amorphous In-Ga-Zn-O (In:Ga:Zn = 1:3:6), O atom (bonded to 3 Zn; 3.23 Å from the defect) at an O vacancy (charge 0; the missing O was bonded to 2 Ga and 2 Zn; nearest metals Ga at 1.4 Å, Ga at 1.6 Å, Zn at 2.1 Å, Zn at 2.5 Å and Zn at 3.3 Å) by HSE06 on r2SCAN geometries (remark: such values missed their lab check; a learned potential made the glass) → quadrupole coupling C_Q of ¹⁷O 4.50 MHz
amorphous In-Ga oxide (In:Ga = 1:1), In atom (bonded to 6 O; 2.75 Å from the defect) at an O vacancy holding one H (charge +1; as H on metal; the missing O was bonded to 3 In and 1 Ga; nearest metals Ga at 1.9 Å, In at 2.2 Å, In at 2.5 Å, In at 2.8 Å and In at 3.2 Å) by LAK on r2SCAN geometries (remark: such values missed their lab check, which had only other elements; a learned potential made the glass) → quadrupole coupling C_Q of ¹¹⁵In -188 MHz
Mo(110)/a-Al2O3/Mo(110), O atom (bonded to 4 Al at 1.82 to 2.08 Å; 3.1 Å into the amorphous Al2O3 from the electrode's outer plane) in a stack by PBEsol ΔSCF on r2SCAN geometries (remark: atoms' shifts narrowly missed their lab check; one small model of the interface; the stack has a lower, rebuilt form; the shift's zero is unsure by a few tenths of an eV) → core-level O 1s binding-energy shift (relative to the mean line 3 to 5.5 Å from the metal in the amorphous Al2O3) 0.00 eV, initial-state part of the O 1s shift (relative to the mean line 3 to 5.5 Å from the metal in the amorphous Al2O3) 0.02 eV, final-state (screening) part of the O 1s shift (relative to the mean line 3 to 5.5 Å from the metal in the amorphous Al2O3) -0.02 eV
the gas-phase dissociation Ti(NEt2) → Ti + NEt2 by CCSD(T)//ωB97X-D3(BJ) (remark: not checked against measurements; a ground state's spin is unsure) → bond dissociation energy at 0 K 2.85 eV
chlorine loss from adsorbed SiBrCl2 (SiBrCl2* → SiBrCl* + Cl*) on the Si/Ti-terminated C54-TiSi2(131) slab with bulk axes a < b < c by optB88-vdW//rev-vdW-DF2 (remark: not checked against measurements) → reaction energy (each species adsorbed separately) -1.16 eV
α-cristobalite SiO2(101) with 4.9 Q3 silanols (single Si-OH) per nm², reaction O-SiH(NMe2)2* + H2O → O-SiH(NMe2)(OH)* + HNMe2 (co-reactant's ligand exchange; following O-H* + SiH(NMe2)3 → O-SiH(NMe2)2* + HNMe2; the grafted Si is bonded to one O of the surface), surface supercell of 1.63 nm² by RPBE//r2SCAN+rVV10 (remark: not checked against measurements; other bonds change too; the by-product is still bonded) → reaction energy (from the separated reactants to the adsorbed products, before desorption) 0.46 eV, desorption energy of the gaseous product -1.15 eV
the gas-phase dissociation ZrF(NMe2)⁺ → ZrF⁺ + NMe2 by ωB97M-V//ωB97X-D3(BJ) (remark: not checked against measurements) → dissociation energy at 0 K 4.43 eV
atomic O adsorbed on 4H-SiC(000-1), with one H on each top C atom, coverage 1.02 per nm², reacted: OH (with H from the surface, on C) by RPBE-D3//r2SCAN+rVV10 (remark: not checked against measurements; other products may be lower) → reactive adsorption energy from the gas (negative if exothermic) -3.86 eV
HfCoP (hafnium cobalt phosphide) [Pnma], r2SCAN-relaxed structure, b < a < c by HSE06 (remark: its Fermi surface is small, so slight doping could change this greatly) → product ρλ of resistivity and mean free path (constant mean free path, along a) 271 ×10⁻¹⁶ Ω m², product ρλ of resistivity and mean free path (constant mean free path, along b) 127 ×10⁻¹⁶ Ω m², product ρλ of resistivity and mean free path (constant mean free path, along c) 244 ×10⁻¹⁶ Ω m², product ρλ of resistivity and mean free path (constant mean free path, from the conductivity's mean over directions) 192 ×10⁻¹⁶ Ω m²
gas-phase unimolecular decomposition of the AlFCl cation to AlCl + F⁺ by ωB97M-V//ωB97X-D3(BJ) (remark: not checked against measurements) → dissociation energy at 0 K 13.75 eV
gaseous ZrCpMe2, name: (cyclopentadienyl)dimethylzirconium by binary-encounter-Bethe (BEB) theory on Hartree-Fock orbitals with an ωB97M-V threshold (remark: not checked against measurements; Hartree-Fock's electronic state may differ from DFT's) → peak total electron-impact ionization cross section 22.1 Å², electron energy at the peak of the ionization cross section 70 eV
Cl⁻ + InHCl⁺ ion-pair channel of gas-phase InHCl2 under electron impact by PBE0-D3(BJ)//ωB97X-D3(BJ) (remark: not checked against measurements) → thermochemical threshold energy at 0 K 7.74 eV
ordered Hf0.5Zr0.5O2 [Pc], (C_O + C_O) complex, polar orthorhombic phase, Hf and Zr in alternate (001) planes, charge -2, at a 4-fold site of O and a 3-fold site of O, C1 symmetry, local vibrational mode: the 2nd highest of 2, an asymmetric Hf-C-Zr stretch by RPBE at r2SCAN's lattice (remark: its lab check passed, but had no case like this; may lie within the host's longitudinal optical band) → harmonic wavenumber 789 cm-1
gaseous MoO2(OiPr)⁻, singlet, anion of: isopropoxodioxomolybdenum by B2GP-PLYP-D3(BJ)//ωB97X-D3(BJ) → electronic energy of the triplet relative to the singlet 0.36 eV
amorphous AlF3, reaction Al(CH3)* + F* + Al(CH3)3(g) → Al(CH3)2* + AlF(CH3)2(g) at a top Al atom (originally bonded to 5 F), 1.39 nm² cell by RPBE//r2SCAN+rVV10 (remark: not checked against measurements; a state may be metastable; one site of one small amorphous model) → reaction energy of the ligand's uptake 1.08 eV
freestanding rutile-type SnO2 (P42/mnm) nanosheet with (110) faces and a thickness of 4 cation layers, 2×1 periodicity, 2 × (oxygen exchanged for NH) on each of the two faces per 43 Å² cell by LDA on r2SCAN+rVV10 geometries (remark: not checked against measurements) → surface energy (mean of both faces, relative to the crystal and free NH3 and H2O at 0 K) 1.45 J/m2, energy relative to the bulk rutile (P42/mnm) phase and free NH3 and H2O at 0 K 486.0 meV per cation, energy change from the bare film (per O replaced by NH, taking up NH3 and giving off H2O, negative if favorable) 0.139 eV
coincidence interface of Ru(0001) with Ti(0001), 16:13 surface cells in registry, relative rotation 13.9°, titanium strained by 2.2% and 2.2% by r2SCAN+rVV10 (remark: not checked against measurements; an idealized interface) → work of cleaving inside the Ru, leaving its interfacial layer attached 5.15 J/m²
InGaZnO4 in a low-density amorphous state at 5.24 g/cm³, In atom (bonded to 6 O; to 5 O without the defect; 2.78 Å from the defect) at interstitial H (charge -1; as a hydroxyl; nearest metals Ga at 2.5 Å, In at 2.6 Å, In at 2.8 Å, In at 2.8 Å and In at 3.1 Å) by LAK on r2SCAN geometries (remark: such values missed their lab check, which had only other elements; a learned potential made the glass; metals trap two of the electrons, and in HSE06 such forms are almost never as stable as charge +1) → quadrupole coupling C_Q of ¹¹⁵In 222 MHz
an O vacancy with added F near the interface of amorphous Al2O3 on amorphous InGaZnO4, 0.2 Å into the amorphous InGaZnO4 from interface 1 by r2SCAN (remark: one site in one model; a lower structure may be missing; includes a wider rearrangement of the stack; not checked against measurements) → binding energy (positive if bound) relative to interstitial F 6.3 Å into the amorphous InGaZnO4 (Fermi level at the CBM of amorphous InGaZnO4) 1.65 eV
phosphosilicate glass (PSG) with P:Si = 1:8 (Si32P4O74 model), reaction P=O + H2O → P(OH)-OH of one molecule with one P=O bond, at one 1.45 Å bond chosen for a low-energy saddle point, where the P under attack has 4 O neighbours and the O of the double bond has 1 P by rev-vdW-DF2 on r2SCAN+rVV10 geometries (remark: barely checked against measurements; the glass is a bond-switching model; probably about 0.2 eV too low, to judge by coupled cluster on molecules) → transition-state energy (relative to the free gas and the empty glass) 0.74 eV, activation barrier (from the molecule's lowest state beside the bond) 1.12 eV
amorphous Si2N2O, one H2O molecule, at one cell's lowest site, centred 2.35 Å from the nearest atom of the undisturbed glass, closest contact H to O 1.79 Å, at rest by r2SCAN+rVV10 (remark: a learned potential made the glass; for the intact gas, which may also react with the glass) → harmonic wavenumber of the guest with the glass held still (7th highest mode) 310 cm-1, harmonic wavenumber of the guest with the glass held still (8th highest mode) 260 cm-1, harmonic wavenumber of the guest with the glass held still (9th highest mode) 220 cm-1
amorphous Al2O3 film with TiN(001) top and bottom electrodes and 5.2 × 10¹⁴ cm⁻² of extra oxygen, Ti atom (bonded to 1 O at 1.80 Å and 5 N at 2.08 to 2.27 Å; in the electrode's outer plane) in a stack by PBEsol ΔSCF on r2SCAN geometries (remark: atoms' shifts narrowly missed their lab check; one small model of the interface; the stack has a lower, rebuilt form) → core-level Ti 2p3/2 binding energy (from the Fermi level, calibrated to one measured line) 456.26 eV, core-level Ti 2p binding-energy shift (relative to the mean line inside the electrode) 0.78 eV, initial-state part of the Ti 2p shift (relative to the mean line inside the electrode) 0.48 eV, final-state (screening) part of the Ti 2p shift (relative to the mean line inside the electrode) 0.30 eV
amorphous In-Zn-O with In:Zn = 1:3, Zn atom (bonded to 4 O at 1.96 to 2.00 Å), melt-quench model no. 4, without defects by HSE06 on r2SCAN geometries (remark: such values missed their lab check; a learned potential made the glass) → quadrupole coupling C_Q of ⁶⁷Zn -13.5 MHz
bare Mo(110), reaction Ta(NtBu)(NMe2)3 → C10H26N4Ta* + H* (by C-H scission; Ta(NtBu)(NMe2)3 = (tert-butylimido)tris(dimethylamido)tantalum), 1.12 nm² cell, gas at 10 Pa by transition-state theory on optB88-vdW//r2SCAN+rVV10 (remark: r2SCAN+rVV10 missed its lab check on sticking probabilities; crowded by its periodic images; with estimated vibrations) → Arrhenius activation energy of the reaction from the adsorbed state (250 °C) 0.78 eV, log10 of the rate constant of the reaction from the adsorbed state in s⁻¹ (250 °C) 5.8, log10 of the reverse rate constant in s⁻¹ (250 °C) -0.6, log10 of the reaction probability per collision (250 °C) 0.0